Simulation summary

- an O vacancy in amorphous In-Ga oxide (In:Ga = 1:5), 180-atom sample no. 4: DD-PBE0 + transition-state theory with r2SCAN prefactors (remark: a learned potential made the glass; not checked against measurements; corrected for the glass's own relaxation) lg(D / cm² s⁻¹) at 100 °C, Fermi level at E$_C$, with trapping at charge 0 -35.4, lg(D / cm² s⁻¹) at 200 °C, Fermi level at E$_C$, with trapping at charge 0 -28.1, lg(D / cm² s⁻¹) at 300 °C, Fermi level at E$_C$, with trapping at charge 0 -23.2, lg(D / cm² s⁻¹) at 400 °C, Fermi level at E$_C$, with trapping at charge 0 -19.8
- an O vacancy in amorphous In-Ga-Zn oxide (In:Ga:Zn = 1:1:4), mean over samples: r2SCAN + transition-state theory (remark: a learned potential made the glass; not checked against measurements) defect diffusivity at 100 °C in charge state +2, as log10(D in cm²/s) -19.8, defect diffusivity at 200 °C in charge state +2, as log10(D in cm²/s) -15.9, defect diffusivity at 300 °C in charge state +2, as log10(D in cm²/s) -13.3, defect diffusivity at 400 °C in charge state +2, as log10(D in cm²/s) -11.4
- oxygen vacancy in amorphous indium–zinc oxide (In:Zn atomic ratio 2:1), structure 4, 168 atoms per cell: HSE06 (relaxed in HSE06) + transition-state theory with r2SCAN prefactors (remark: a learned potential made the glass; not checked against measurements) defect diffusivity at 100 °C in charge state +2, as log10(D in cm²/s) -16.6, defect diffusivity at 200 °C in charge state +2, as log10(D in cm²/s) -13.3, defect diffusivity at 300 °C in charge state +2, as log10(D in cm²/s) -11.1, defect diffusivity at 400 °C in charge state +2, as log10(D in cm²/s) -9.6
- an O vacancy in amorphous InGaZnO4 (cooled at 270 K/ps), 168-atom sample no. 4: DD-PBE0 + transition-state theory with r2SCAN prefactors (remark: a learned potential made the glass; not checked against measurements; corrected for the glass's own relaxation) defect diffusivity at 100 °C in charge state +2, as log10(D in cm²/s) -26.0, defect diffusivity at 200 °C in charge state +2, as log10(D in cm²/s) -20.8, defect diffusivity at 300 °C in charge state +2, as log10(D in cm²/s) -17.4, defect diffusivity at 400 °C in charge state +2, as log10(D in cm²/s) -15.0
- V_O in amorphous In-Ga-Zn-O (In:Ga:Zn = 3:1:1 at. ratio), structure 5, 168 atoms per cell: HSE06 + transition-state theory with r2SCAN prefactors (remark: a learned potential made the glass; not checked against measurements; corrected for the glass's own relaxation) defect diffusivity at 100 °C in charge state +2, as log10(D in cm²/s) -13.9, defect diffusivity at 200 °C in charge state +2, as log10(D in cm²/s) -11.5, defect diffusivity at 300 °C in charge state +2, as log10(D in cm²/s) -9.9, defect diffusivity at 400 °C in charge state +2, as log10(D in cm²/s) -8.9
- hydrogen interstitial defect in a-Ga-Zn-O, Ga/Zn = 2/1, structure 3, 168 atoms per cell: r2SCAN + transition-state theory (remark: a learned potential made the glass; the activation energy is too high, to judge by measurements) lg(D / cm² s⁻¹) at 100 °C, Fermi level at E$_C$, with trapping at charge -1 -18.5, lg(D / cm² s⁻¹) at 200 °C, Fermi level at E$_C$, with trapping at charge -1 -14.9, lg(D / cm² s⁻¹) at 300 °C, Fermi level at E$_C$, with trapping at charge -1 -12.6, lg(D / cm² s⁻¹) at 400 °C, Fermi level at E$_C$, with trapping at charge -1 -11.0
- hydrogen interstitial defect in a-In-Ga-O, In/Ga = 3/1, averaged across samples: HSE06 + transition-state theory with r2SCAN prefactors (remark: a learned potential made the glass; the activation energy is too high, to judge by measurements) defect diffusivity at 100 °C in charge state +1, as log10(D in cm²/s) -18.1, defect diffusivity at 200 °C in charge state +1, as log10(D in cm²/s) -14.6, defect diffusivity at 300 °C in charge state +1, as log10(D in cm²/s) -12.3, defect diffusivity at 400 °C in charge state +1, as log10(D in cm²/s) -10.8
- oxygen vacancy in amorphous indium–gallium oxide (In:Ga atomic ratio 1:2), structure 6, 180 atoms per cell: DD-PBE0 + transition-state theory with r2SCAN prefactors (remark: a learned potential made the glass; not checked against measurements; corrected for the glass's own relaxation) lg(D / cm² s⁻¹) at 100 °C, Fermi level at E$_C$, with trapping at charge 0 -32.1, lg(D / cm² s⁻¹) at 200 °C, Fermi level at E$_C$, with trapping at charge 0 -25.4, lg(D / cm² s⁻¹) at 300 °C, Fermi level at E$_C$, with trapping at charge 0 -21.0, lg(D / cm² s⁻¹) at 400 °C, Fermi level at E$_C$, with trapping at charge 0 -17.9
- V_O in amorphous In-Ga-Zn-O (In:Ga:Zn = 2:1:3 at. ratio), structure 3, 162 atoms per cell: HSE06 (relaxed in HSE06) + transition-state theory with r2SCAN prefactors (remark: a learned potential made the glass; not checked against measurements; a lower path may be missing) defect diffusivity at 100 °C in charge state +2, as log10(D in cm²/s) -19.9, defect diffusivity at 200 °C in charge state +2, as log10(D in cm²/s) -15.8, defect diffusivity at 300 °C in charge state +2, as log10(D in cm²/s) -13.2, defect diffusivity at 400 °C in charge state +2, as log10(D in cm²/s) -11.4
- an O vacancy in amorphous In-Ga-Zn oxide (In:Ga:Zn = 1:3:6), 154-atom sample no. 2: HSE06 (relaxed in HSE06) + transition-state theory with r2SCAN prefactors (remark: a learned potential made the glass; not checked against measurements; corrected for the glass's own relaxation) defect diffusivity at 100 °C in charge state +2, as log10(D in cm²/s) -25.3, defect diffusivity at 200 °C in charge state +2, as log10(D in cm²/s) -20.0, defect diffusivity at 300 °C in charge state +2, as log10(D in cm²/s) -16.6, defect diffusivity at 400 °C in charge state +2, as log10(D in cm²/s) -14.3
- H interstitial in 1:3:2 (In:Ga:Zn) amorphous In-Ga-Zn oxide, structure 5, 168 atoms per cell: HISS + transition-state theory with r2SCAN prefactors (remark: a learned potential made the glass; the activation energy is too high, to judge by measurements; the highest saddle's energy is only estimated) defect diffusivity at 100 °C in charge state +1, as log10(D in cm²/s) -21.6, defect diffusivity at 200 °C in charge state +1, as log10(D in cm²/s) -17.3, defect diffusivity at 300 °C in charge state +1, as log10(D in cm²/s) -14.5, defect diffusivity at 400 °C in charge state +1, as log10(D in cm²/s) -12.5
- an O vacancy in amorphous In-Ga oxide (In:Ga = 1:1), 180-atom sample no. 1: r2SCAN + transition-state theory (remark: a learned potential made the glass; not checked against measurements) defect diffusivity at 100 °C in charge state +2, as log10(D in cm²/s) -19.9, defect diffusivity at 200 °C in charge state +2, as log10(D in cm²/s) -16.0, defect diffusivity at 300 °C in charge state +2, as log10(D in cm²/s) -13.5, defect diffusivity at 400 °C in charge state +2, as log10(D in cm²/s) -11.8
- interstitial H in amorphous In-Zn oxide (In:Zn = 1:2), 156-atom sample no. 1: DD-PBE0 + transition-state theory with r2SCAN prefactors (remark: a learned potential made the glass; the activation energy is too high, to judge by measurements) defect diffusivity at 100 °C in charge state +1, as log10(D in cm²/s) -16.4, defect diffusivity at 200 °C in charge state +1, as log10(D in cm²/s) -13.3, defect diffusivity at 300 °C in charge state +1, as log10(D in cm²/s) -11.2, defect diffusivity at 400 °C in charge state +1, as log10(D in cm²/s) -9.7
- an O vacancy in amorphous In-Ga-Zn oxide (In:Ga:Zn = 2:3:1), 174-atom sample no. 2: HSE06 (relaxed in HSE06) + transition-state theory with r2SCAN prefactors (remark: a learned potential made the glass; not checked against measurements; corrected for the glass's own relaxation) lg(D / cm² s⁻¹) at 100 °C, Fermi level at E$_C$, with trapping at charge 0 -26.5, lg(D / cm² s⁻¹) at 200 °C, Fermi level at E$_C$, with trapping at charge 0 -21.1, lg(D / cm² s⁻¹) at 300 °C, Fermi level at E$_C$, with trapping at charge 0 -17.6, lg(D / cm² s⁻¹) at 400 °C, Fermi level at E$_C$, with trapping at charge 0 -15.2
- an O vacancy in amorphous In-Ga-Zn oxide (In:Ga:Zn = 5:1:6), 162-atom sample no. 7: r2SCAN + transition-state theory (remark: a learned potential made the glass; not checked against measurements; corrected for the glass's own relaxation) defect diffusivity at 100 °C in charge state +2, as log10(D in cm²/s) -17.2, defect diffusivity at 200 °C in charge state +2, as log10(D in cm²/s) -13.8, defect diffusivity at 300 °C in charge state +2, as log10(D in cm²/s) -11.7, defect diffusivity at 400 °C in charge state +2, as log10(D in cm²/s) -10.3
- hydrogen interstitial defect in a-Ga-Zn-O, Ga/Zn = 1/1, structure 8, 162 atoms per cell: r2SCAN + transition-state theory (remark: a learned potential made the glass; the activation energy is too high, to judge by measurements) lg(D / cm² s⁻¹) at 100 °C, Fermi level at E$_C$, with trapping at charge -1 -15.7, lg(D / cm² s⁻¹) at 200 °C, Fermi level at E$_C$, with trapping at charge -1 -12.8, lg(D / cm² s⁻¹) at 300 °C, Fermi level at E$_C$, with trapping at charge -1 -11.0, lg(D / cm² s⁻¹) at 400 °C, Fermi level at E$_C$, with trapping at charge -1 -9.7
- interstitial H in amorphous In-Ga-Zn oxide (In:Ga:Zn = 3:2:1), 174-atom sample no. 1: HISS + transition-state theory with r2SCAN prefactors (remark: a learned potential made the glass; the activation energy is too high, to judge by measurements) defect diffusivity at 100 °C in charge state +1, as log10(D in cm²/s) -20.2, defect diffusivity at 200 °C in charge state +1, as log10(D in cm²/s) -16.4, defect diffusivity at 300 °C in charge state +1, as log10(D in cm²/s) -13.8, defect diffusivity at 400 °C in charge state +1, as log10(D in cm²/s) -12.0
- an O vacancy in amorphous Ga-Zn oxide (Ga:Zn = 1:5), 150-atom sample no. 5: HISS + transition-state theory with r2SCAN prefactors (remark: a learned potential made the glass; not checked against measurements) lg(D / cm² s⁻¹) at 100 °C, Fermi level at E$_C$, with trapping at charge 0 -34.4, lg(D / cm² s⁻¹) at 200 °C, Fermi level at E$_C$, with trapping at charge 0 -27.2, lg(D / cm² s⁻¹) at 300 °C, Fermi level at E$_C$, with trapping at charge 0 -22.6, lg(D / cm² s⁻¹) at 400 °C, Fermi level at E$_C$, with trapping at charge 0 -19.3
- H interstitial in 5:1:3 (In:Ga:Zn) amorphous In-Ga-Zn oxide, structure 1, 168 atoms per cell: r2SCAN + transition-state theory (remark: a learned potential made the glass; the activation energy is too high, to judge by measurements) defect diffusivity at 100 °C in charge state +1, as log10(D in cm²/s) -16.2, defect diffusivity at 200 °C in charge state +1, as log10(D in cm²/s) -13.1, defect diffusivity at 300 °C in charge state +1, as log10(D in cm²/s) -11.0, defect diffusivity at 400 °C in charge state +1, as log10(D in cm²/s) -9.6
- an O vacancy in amorphous In-Ga-Zn oxide (In:Ga:Zn = 2:1:2), 161-atom sample no. 5: HSE06 (relaxed in HSE06) + transition-state theory with r2SCAN prefactors (remark: a learned potential made the glass; not checked against measurements; corrected for the glass's own relaxation) lg(D / cm² s⁻¹) at 100 °C, Fermi level at E$_C$, with trapping at charge 0 -21.9, lg(D / cm² s⁻¹) at 200 °C, Fermi level at E$_C$, with trapping at charge 0 -17.9, lg(D / cm² s⁻¹) at 300 °C, Fermi level at E$_C$, with trapping at charge 0 -15.3, lg(D / cm² s⁻¹) at 400 °C, Fermi level at E$_C$, with trapping at charge 0 -13.4
- hydrogen interstitial defect in a-Ga-Zn-O, Ga/Zn = 1/2, structure 1, 156 atoms per cell: HSE06 (relaxed in HSE06) + transition-state theory with r2SCAN prefactors (remark: a learned potential made the glass; the activation energy is too high, to judge by measurements) lg(D / cm² s⁻¹) at 100 °C, Fermi level at E$_C$, with trapping at charge -1 -18.2, lg(D / cm² s⁻¹) at 200 °C, Fermi level at E$_C$, with trapping at charge -1 -14.8, lg(D / cm² s⁻¹) at 300 °C, Fermi level at E$_C$, with trapping at charge -1 -12.5, lg(D / cm² s⁻¹) at 400 °C, Fermi level at E$_C$, with trapping at charge -1 -11.0
- V_O in amorphous In-Ga-Zn-O (In:Ga:Zn = 10:1:1 at. ratio), averaged across samples: HISS + transition-state theory with r2SCAN prefactors (remark: a learned potential made the glass; not checked against measurements) lg(D / cm² s⁻¹) at 100 °C, Fermi level at E$_C$, with trapping at charge 0 -20.4, lg(D / cm² s⁻¹) at 200 °C, Fermi level at E$_C$, with trapping at charge 0 -16.4, lg(D / cm² s⁻¹) at 300 °C, Fermi level at E$_C$, with trapping at charge 0 -13.8, lg(D / cm² s⁻¹) at 400 °C, Fermi level at E$_C$, with trapping at charge 0 -12.0
- interstitial H in amorphous In2O3, 180-atom sample no. 7: HSE06 (relaxed in HSE06) + transition-state theory with r2SCAN prefactors (remark: a learned potential made the glass; the activation energy is too high, to judge by measurements) defect diffusivity at 100 °C in charge state +1, as log10(D in cm²/s) -18.4, defect diffusivity at 200 °C in charge state +1, as log10(D in cm²/s) -14.8, defect diffusivity at 300 °C in charge state +1, as log10(D in cm²/s) -12.5, defect diffusivity at 400 °C in charge state +1, as log10(D in cm²/s) -10.9
- oxygen vacancy in amorphous gallium–zinc oxide (Ga:Zn atomic ratio 5:1), structure 1, 174 atoms per cell: HSE06 + transition-state theory with r2SCAN prefactors (remark: a learned potential made the glass; not checked against measurements; corrected for the glass's own relaxation; a lower path may be missing) lg(D / cm² s⁻¹) at 100 °C, Fermi level at E$_C$, with trapping at charge 0 -34.3, lg(D / cm² s⁻¹) at 200 °C, Fermi level at E$_C$, with trapping at charge 0 -27.3, lg(D / cm² s⁻¹) at 300 °C, Fermi level at E$_C$, with trapping at charge 0 -22.8, lg(D / cm² s⁻¹) at 400 °C, Fermi level at E$_C$, with trapping at charge 0 -19.6
- hydrogen interstitial (H_i) in amorphous Ga$_2$O$_3$, structure 3, 180 atoms per cell: HSE06 + transition-state theory with r2SCAN prefactors (remark: a learned potential made the glass; the activation energy is too high, to judge by measurements) lg(D / cm² s⁻¹) at 100 °C, Fermi level at E$_C$, with trapping at charge -1 -18.1, lg(D / cm² s⁻¹) at 200 °C, Fermi level at E$_C$, with trapping at charge -1 -14.6, lg(D / cm² s⁻¹) at 300 °C, Fermi level at E$_C$, with trapping at charge -1 -12.2, lg(D / cm² s⁻¹) at 400 °C, Fermi level at E$_C$, with trapping at charge -1 -10.6
- interstitial H in amorphous In-Ga-Zn oxide (In:Ga:Zn = 4:1:1), mean over samples: HSE06 (relaxed in HSE06) + transition-state theory with r2SCAN prefactors (remark: a learned potential made the glass; the activation energy is too high, to judge by measurements) defect diffusivity at 100 °C in charge state +1, as log10(D in cm²/s) -19.4, defect diffusivity at 200 °C in charge state +1, as log10(D in cm²/s) -15.5, defect diffusivity at 300 °C in charge state +1, as log10(D in cm²/s) -13.0, defect diffusivity at 400 °C in charge state +1, as log10(D in cm²/s) -11.3
- oxygen vacancy in amorphous indium–zinc oxide (In:Zn atomic ratio 5:1), structure 6, 174 atoms per cell: r2SCAN + transition-state theory (remark: a learned potential made the glass; not checked against measurements) defect diffusivity at 100 °C in charge state +2, as log10(D in cm²/s) -17.8, defect diffusivity at 200 °C in charge state +2, as log10(D in cm²/s) -14.2, defect diffusivity at 300 °C in charge state +2, as log10(D in cm²/s) -11.9, defect diffusivity at 400 °C in charge state +2, as log10(D in cm²/s) -10.3
- an O vacancy in amorphous In-Ga-Zn oxide (In:Ga:Zn = 1:1:2), 162-atom sample no. 6: HSE06 + transition-state theory with r2SCAN prefactors (remark: a learned potential made the glass; not checked against measurements) lg(D / cm² s⁻¹) at 100 °C, Fermi level at E$_C$, with trapping at charge 0 -15.9, lg(D / cm² s⁻¹) at 200 °C, Fermi level at E$_C$, with trapping at charge 0 -12.9, lg(D / cm² s⁻¹) at 300 °C, Fermi level at E$_C$, with trapping at charge 0 -10.9, lg(D / cm² s⁻¹) at 400 °C, Fermi level at E$_C$, with trapping at charge 0 -9.6
- an O vacancy in amorphous In-Ga-Zn oxide (In:Ga:Zn = 3:1:2), 168-atom sample no. 4: DD-PBE0 + transition-state theory with r2SCAN prefactors (remark: a learned potential made the glass; not checked against measurements; corrected for the glass's own relaxation) lg(D / cm² s⁻¹) at 100 °C, Fermi level at E$_C$, with trapping at charge 0 -26.0, lg(D / cm² s⁻¹) at 200 °C, Fermi level at E$_C$, with trapping at charge 0 -20.6, lg(D / cm² s⁻¹) at 300 °C, Fermi level at E$_C$, with trapping at charge 0 -17.1, lg(D / cm² s⁻¹) at 400 °C, Fermi level at E$_C$, with trapping at charge 0 -14.7
- H interstitial in 2:2:1 (In:Ga:Zn) amorphous In-Ga-Zn oxide, structure 3, 168 atoms per cell: HSE06 (relaxed in HSE06) + transition-state theory with r2SCAN prefactors (remark: a learned potential made the glass; the activation energy is too high, to judge by measurements) lg(D / cm² s⁻¹) at 300 °C, Fermi level at E$_C$, with trapping at charge -1 -12.6, lg(D / cm² s⁻¹) at 400 °C, Fermi level at E$_C$, with trapping at charge -1 -11.0
- an O vacancy in amorphous In-Zn oxide (In:Zn = 1:5), 150-atom sample no. 6: DD-PBE0 + transition-state theory with r2SCAN prefactors (remark: a learned potential made the glass; not checked against measurements) defect diffusivity at 100 °C in charge state +2, as log10(D in cm²/s) -16.2, defect diffusivity at 200 °C in charge state +2, as log10(D in cm²/s) -13.2, defect diffusivity at 300 °C in charge state +2, as log10(D in cm²/s) -11.3, defect diffusivity at 400 °C in charge state +2, as log10(D in cm²/s) -10.0
- hydrogen interstitial defect in a-In-Zn-O, In/Zn = 1/3, structure 6, 153 atoms per cell: r2SCAN + transition-state theory (remark: a learned potential made the glass; the activation energy is too high, to judge by measurements) defect diffusivity at 100 °C in charge state +1, as log10(D in cm²/s) -22.3, defect diffusivity at 200 °C in charge state +1, as log10(D in cm²/s) -17.9, defect diffusivity at 300 °C in charge state +1, as log10(D in cm²/s) -15.0, defect diffusivity at 400 °C in charge state +1, as log10(D in cm²/s) -12.9